Calculated properties

r²SCAN run on Ba1 S16 Ta12 [Cm, no. 8] finished: Vzz at the Ba nucleus = 12.8 ×10²¹ V/m², asymmetry parameter η of the Ba EFG tensor = 0.01, Ba quadrupolar coupling magnitude = 73.1 MHz, max. NQR freq. (Ba) = 36.5 MHz
r²SCAN run on Bi1 Pd2 Pt4 [C2/m, no. 12] finished: Vzz at the Pd nucleus = 3.88 ×10²¹ V/m², asymmetry parameter η of the Pd EFG tensor = 0.89, Pd quadrupolar coupling magnitude = 61.9 MHz, max. NQR freq. (Pd) = 16.7 MHz, Vzz at the Bi nucleus = 19.9 ×10²¹ V/m², asymmetry parameter η of the Bi EFG tensor = 0.53